Calculated properties

La3FeGaS7 in P63; DFT-r2SCAN; mean atomic spin moment of iron including its induced spin density: 3.88 μB
AgF6PdRb2 in #225; DFT-r2SCAN; mean atomic spin moment of palladium including its induced spin density: 0.99 μB
Co2WGa in P4/mmm; DFT-r2SCAN (remark: With all its spins parallel, the crystal lies 71 meV per spin above this order in r2SCAN, which is far less than in the model. So its spins don't follow the model, and none of these values can be relied on); mean atomic spin moment of cobalt including its induced spin density: 1.09 μB
MoO6Sr2Ta in #14; DFT-r2SCAN; mean atomic spin moment of molybdenum including its induced spin density: 2.87 μB
SrMnO3 in Pm-3m; DFT-r2SCAN; mean atomic spin moment of manganese including its induced spin density: 2.91 μB
CuC4N10H10Cl2 in P-1; r2SCAN+rVV10; mean atomic spin moment of copper including its induced spin density: 1 μB
vanadium(III) phosphate (VPO4) in #62; r2SCAN+U; mean atomic spin moment of vanadium including its induced spin density: 2 μB
B4FeO7 in #11; r2SCAN+U; mean atomic spin moment of iron including its induced spin density: 4 μB
MnSbTe in #14; DFT-r2SCAN; mean atomic spin moment of manganese including its induced spin density: 3.99 μB
CrMo2O8Rb in #164; r2SCAN+U; mean atomic spin moment of chromium including its induced spin density: 3 μB
ZnInMoF6 in P312; r2SCAN+U; mean atomic spin moment of molybdenum including its induced spin density: 3 μB
H6Li3MnNa in #166; DFT-r2SCAN; mean atomic spin moment of manganese including its induced spin density: 1 μB
CaO6Pt2 in #162; DFT-r2SCAN; mean atomic spin moment of platinum including its induced spin density: 1 μB
AgCl6LiTc in #163; DFT-r2SCAN; mean atomic spin moment of technetium including its induced spin density: 3 μB
Cl6CrIn3 in #167; r2SCAN+U+rVV10; mean atomic spin moment of chromium including its induced spin density: 3 μB
Rb3MnCl5 in I4/mcm; r2SCAN+U+rVV10; mean atomic spin moment of manganese including its induced spin density: 5 μB
Ba2GdTaO6 in C2/m; DFT-r2SCAN; mean atomic spin moment of gadolinium including its induced spin density: 7 μB
Tl2HgPdF6 in Fm-3m; DFT-r2SCAN; mean atomic spin moment of palladium including its induced spin density: 2 μB
La3O12RuSr3Zn2 in #8; DFT-r2SCAN; mean atomic spin moment of ruthenium including its induced spin density: 3 μB
CoF3H in #14; r2SCAN+U+rVV10; mean atomic spin moment of cobalt including its induced spin density: 3 μB
Fe2TiAl in P4/mmm; DFT-r2SCAN; mean atomic spin moment of iron including its induced spin density: 1.33 μB
Mg2MnO6W in #14; r2SCAN+U; mean atomic spin moment of manganese including its induced spin density: 5 μB
OSeV in #156; DFT-r2SCAN; mean atomic spin moment of vanadium including its induced spin density: 1.18 μB
Li2O4TiV in #10; DFT-r2SCAN; mean atomic spin moment of vanadium including its induced spin density: 2.67 μB
AgBiCuO4 in #74; DFT-r2SCAN; mean atomic spin moment of copper including its induced spin density: 1 μB
I6KRb2V in #148; r2SCAN+U+rVV10; mean atomic spin moment of vanadium including its induced spin density: 2 μB
GdCOB (Ca4GdO(BO3)3) in #8; DFT-r2SCAN; mean atomic spin moment of gadolinium including its induced spin density: 7 μB
BiIrMgO6 in #163; DFT-r2SCAN; mean atomic spin moment of iridium including its induced spin density: 2 μB
manganese sulfate (MnSO4) in #31; r2SCAN+U; mean atomic spin moment of manganese including its induced spin density: 5 μB
Ni2O6TeZn in #58; r2SCAN+U; mean atomic spin moment of nickel including its induced spin density: 2 μB
EuRhSi3 in #107; r2SCAN+U; mean atomic spin moment of europium including its induced spin density: 6.93 μB
CoCl2·2H2O in #12; r2SCAN+U+rVV10; mean atomic spin moment of cobalt including its induced spin density: 3 μB